Task: estimate the DFT (r2SCAN) result for Ba₂Ag₅CmS₆ [C2/m].
Answer: principal EFG component Vzz at the Ba site 2.59 ×10²¹ V/m², electric field gradient asymmetry η at the barium nucleus 0.06, magnitude of the Ba quadrupole coupling constant 14.8 MHz and highest ν_NQR(Ba) 7.39 MHz

Task: estimate the DFT (r2SCAN) result for Ca₂Pd₃AuGa₄ [P-4m2].
Answer: principal EFG component Vzz at the Ca site 0.85 ×10²¹ V/m², electric field gradient asymmetry η at the calcium nucleus 0.02, magnitude of the Ca quadrupole coupling constant 0.840 MHz and highest ν_NQR(Ca) 0.180 MHz

Q: What does DFT (r2SCAN) give for Ti3Co2Zn3 [P-62m]?
A: The principal EFG component Vzz at the Ti site is 3.87 ×10²¹ V/m², the electric field gradient asymmetry η at the titanium nucleus is 0.54, the magnitude of the Ti quadrupole coupling constant is 23.1 MHz, the highest ν_NQR(Ti) is 4.81 MHz, the principal EFG component Vzz at the Co site is 4.55 ×10²¹ V/m² and the electric field gradient asymmetry η at the cobalt nucleus is 0.00.

Q: What does DFT (r2SCAN) give for Hf₂ZrNiCu₂Ga₃ [Amm2]?
A: The principal EFG component Vzz at the Cu site is -3.58 ×10²¹ V/m², the electric field gradient asymmetry η at the copper nucleus is 0.16, the magnitude of the Cu quadrupole coupling constant is 19.1 MHz and the highest ν_NQR(Cu) is 9.57 MHz.

Task: estimate the r2SCAN+rVV10 result for La₅AsTe₅ [C2/m].
Answer: principal EFG component Vzz at the As site 3.66 ×10²¹ V/m², electric field gradient asymmetry η at the arsenic nucleus 0.09, magnitude of the As quadrupole coupling constant 27.5 MHz and highest ν_NQR(As) 13.8 MHz

Q: What does DFT (r2SCAN) give for Ca₂Rh₂In [C2/c]?
A: The principal EFG component Vzz at the Ca site is 2.68 ×10²¹ V/m², the electric field gradient asymmetry η at the calcium nucleus is 0.72, the magnitude of the Ca quadrupole coupling constant is 2.64 MHz, the highest ν_NQR(Ca) is 0.535 MHz, the principal EFG component Vzz at the Rh site is -4.92 ×10²¹ V/m² and the electric field gradient asymmetry η at the rhodium nucleus is 0.27.

Task: estimate the r2SCAN+U result for Li₃Co₄O₈ [R-3m].
Answer: principal EFG component Vzz at the Li site -0.048 ×10²¹ V/m², electric field gradient asymmetry η at the lithium nucleus 0.80, magnitude of the Li quadrupole coupling constant 0.046 MHz and highest ν_NQR(Li) 0.026 MHz

Task: estimate the DFT (r2SCAN) result for Pd₅CuZn₄ [P4/mmm].
Answer: principal EFG component Vzz at the Cu site 0.83 ×10²¹ V/m², electric field gradient asymmetry η at the copper nucleus 0.00, magnitude of the Cu quadrupole coupling constant 4.41 MHz and highest ν_NQR(Cu) 2.21 MHz

Q: What does r2SCAN+rVV10 give for Sr2P [Cmce]?
A: The principal EFG component Vzz at the Sr site is 1.18 ×10²¹ V/m², the electric field gradient asymmetry η at the strontium nucleus is 0.05, the magnitude of the Sr quadrupole coupling constant is 8.68 MHz, the highest ν_NQR(Sr) is 1.45 MHz, the principal EFG component Vzz at the P site is 2.07 ×10²¹ V/m² and the electric field gradient asymmetry η at the phosphorus nucleus is 0.06.

Task: estimate the DFT (r2SCAN) result for CaYCuZn [P4mm].
Answer: principal EFG component Vzz at the Cu site -1.63 ×10²¹ V/m², electric field gradient asymmetry η at the copper nucleus 0.00, magnitude of the Cu quadrupole coupling constant 8.67 MHz, highest ν_NQR(Cu) 4.33 MHz, principal EFG component Vzz at the Zn site -0.17 ×10²¹ V/m² and electric field gradient asymmetry η at the zinc nucleus 0.00

Task: estimate the DFT (r2SCAN) result for Na5YbNbP4 [Cc].
Answer: principal EFG component Vzz at the Nb site -2.89 ×10²¹ V/m², electric field gradient asymmetry η at the niobium nucleus 0.61, magnitude of the Nb quadrupole coupling constant 22.3 MHz and highest ν_NQR(Nb) 3.61 MHz

Q: What does DFT (r2SCAN) give for Ba8Au5F [I-4]?
A: The principal EFG component Vzz at the F site is -1.22 ×10²¹ V/m² and the electric field gradient asymmetry η at the fluorine nucleus is 0.00.